Calculated properties

- monoclinic Fr₂GeAs₂ (C2/c, No. 15), neutral germanium self-interstitial, 30-atom simulation cell: RS-DDH calculated widest DOS gap near the Fermi level EF 1.228 eV, calculated gap between the highest occupied and lowest unoccupied levels 1.228 eV
- scheelite-type BaMoO4 (I41/a): RS-DDH calculated widest DOS gap near the Fermi level EF 6.646 eV, calculated gap between the highest occupied and lowest unoccupied levels 6.646 eV; vs measured: optical gap = 4.47 eV (scheelite, powder, ball-milled 30 min at 850 rpm, crystallite size 27 nm, UV-Vis absorption)
- K2NiF4-type barium orthostannate, iridium-on-tin substitution, 1/5 substitution: HSE06 (remark: doubtful) calculated widest DOS gap near the Fermi level EF 1.682 eV
- ScSbSeTe2, sheet: PBEsol calculated widest DOS gap near the Fermi level EF 0.912 eV, calculated gap between the highest occupied and lowest unoccupied levels 0.912 eV
- triclinic Hf₂Zr₂SnS₁₀ (P-1, No. 2): r2SCAN calculated widest DOS gap near the Fermi level EF 1.040 eV, calculated gap between the highest occupied and lowest unoccupied levels 1.040 eV
- monoclinic HCrO₂ (Cc, No. 9), neutral oxygen vacancy (site 1 of 2), 32-atom simulation cell: r2SCAN calculated widest DOS gap near the Fermi level EF 1.606 eV, calculated gap between the highest occupied and lowest unoccupied levels 1.606 eV; vs measured: HCrO2 (phase not stated): optical gap = 3.0 eV (n-type inner layer of passive film on Cr, pH 8.5 buffer, photocurrent spectroscopy)
- orthorhombic La₃BiO₇ (Cmcm, No. 63), barium-on-lanthanum substitution (7-fold site), 1/12 substitution: HSEsol calculated widest DOS gap near the Fermi level EF 1.705 eV, calculated gap between the highest occupied and lowest unoccupied levels 1.705 eV, total spin moment ms of the cell 1 Bohr magnetons, maximum spin magnetic moment on a single atom 0.848 Bohr magnetons
- triclinic AgGa₂S₃I (P1, No. 1), neutral silver vacancy, 35-atom simulation cell: HSE06 calculated widest DOS gap near the Fermi level EF 2.200 eV, calculated gap between the highest occupied and lowest unoccupied levels 0.000 eV